crystal; case; theory; remark; ²⁹Si isotropic hyperfine coupling constant [MHz]; axial component b of the ²⁹Si hyperfine tensor (A∥ = a + 2b) [MHz]
zinc-blende carborundum; silicon self-interstitial (Si_i), 3C polytype, charge +3, spin 1/2, about C3v symmetry, nucleus: Si with 4 C at 1.81 to 2.00 Å and 1 Si at 2.38 Å, 2.38 Å from the atom with the most spin, mean of 3 alike; r²SCAN on HSE06 geometries; "the cell is far too small for this state; the isotropic part lacks core polarization"; -2.29; -0.45